{"formula": "a-InGaZnO₄ cooled at a rate of 270 × 10¹² K/s", "case": "O atom (bonded to 2 In and 1 Ga; to 3 In and 1 Ga without the defect; 3.46 Å from the defect) at interstitial H (charge +1; as a hydroxyl; nearest metals Zn at 2.6 Å, Zn at 2.6 Å, Zn at 2.7 Å, In at 2.9 Å and Ga at 3.1 Å)", "xc": "r2SCAN meta-GGA", "remark": "not checked against measurements; a learned potential made the glass; without the cell's charged background, about 0.2 eV higher per unit of positive charge; with the core hole its sign may differ", "initial-state contribution to the O 1s binding energy shift from the average over O atoms in the defect-free film [eV]": 0.41, "initial-state chemical shift of the O 1s XPS binding energy from the same atom's defect-free value [eV]": 0.03}